DFT results

Within HSE06, tetragonal InB2AlN4 in I-4 is found to have a calculated band gap of 4.21 eV.
cubic Zn4MoTa in F-43m was studied in HSE12, where its calculated band gap equals 0.00 eV.
Within HSEsol, hexagonal TiW4C5 in P-6m2 is found to have a calculated band gap of 0.00 eV.
PbGe2Si3N8 in R-3m was studied in LDA (VWN), where its calculated band gap equals 0.66 eV.
Within CAM-B3LYP, monoclinic BiLuLi2Te4 in P2/m is found to have a calculated band gap of 4.09 eV.
Within GW (G0W0@HSE06), monoclinic AlAuS2 in C2/c ((001) in-plane biaxial strain of -1.5%) is found to have a calculated band gap of 1.51 eV.
Within r²SCAN+rVV10, trigonal Zr3Ti2S4Se6 in P3m1 (remark: doubtful: so small a gap may close between the k-points) is found to have a calculated band gap of 0.05 eV.
monoclinic SnIn4O8 in C2/m was studied in LDA (remark: doubtful: it relaxed to a cell whose proportions differ from the given one's by over 8%), where its calculated band gap equals 1.10 eV.
Within HSE06, HfV5Sn2 in P-4m2 is found to have a calculated band gap of 0.00 eV.
tetragonal Ga4NAs2Sb in I-42m (under 1.5 GPa) was studied in B1WC, where its calculated band gap equals 1.34 eV.
Cu2AlBSe4 in I-4 was studied in vdW-DF3-opt1, where its calculated band gap equals 1.31 eV.
Within HSE06, orthorhombic NaNCO in Cmcm is found to have a calculated band gap of 6.18 eV.
orthorhombic Ga4Ag2YCa in Amm2 was studied in HSE06, where its calculated band gap equals 0.00 eV.
Within DD-r²SCANH, Be3ZnSe4 in P-43m (at 4 GPa) is found to have a calculated band gap of 3.91 eV.
Within HSE06, tetragonal Hg2GePbBi4 in I-4 is found to have a calculated band gap of 0.00 eV.
Within r²SCANh, TiO2(B) is found to have a calculated band gap of 4.07 eV. Measurements on it find a band gap of 3.0 eV (TiO2 (B), n-type).